DFT results

Calculations on CuNi3O4 (space group C2/m) with r2SCAN+U yield a magnetic moment of 0.00 μB per atom.